| compound | system | theory | remark | result |
|---|---|---|---|---|
| coherent epitaxial Pd film on Au(110) | - | RPBE | the same calculation in r2SCAN+rVV10 missed its lab check on wetting; this method wrongly makes the bulk metal magnetic | energy per atom to add monolayer 1 from the unstrained bulk metal (negative if it wets) 0.15 eV; energy per atom to add monolayer 2 from the unstrained bulk metal 0.24 eV; energy per atom to add monolayer 3 from the unstrained bulk metal 0.03 eV; change in surface energy from the first monolayer, against the bulk metal 0.19 J/m² |
| Cu2O(100) with a bridging OH density of 5.6 nm⁻², as a model of the native oxide on Cu | acetic acid adsorbed, 1.43 nm² cell | rev-vdW-DF2//r²SCAN+rVV10 | not checked against measurements | molecular adsorption energy (negative if bound) -0.79 eV |